Calculated properties

r2SCAN+rVV10 predicts that the band of the Si-O stretch of OH bonded to Si (mixed with the motion of the slab's own bonds; bend of OH bonded to Si; the higher in wavenumber of 2 such; 4 modes per cell) at the reacting site after the step Zn-O-H* + HfCl4 → Zn-O-HfCl3* + HCl (earlier: ZnMe2 binds at O-H and loses Me as CH4, then H2O replaces the grafted group's Me with OH, releasing CH4) on α-cristobalite SiO$_2$(101) slab bearing 4.9 single silanols (≡Si-OH) per square nanometer of surface (simulation cell of 1.6 nm²) (remark: such values missed their lab check in r2SCAN+rVV10; the product may have lower forms) has a harmonic wavenumber of the band's lowest mode of 902 cm-1 and a harmonic wavenumber of the band's highest mode of 987 cm-1.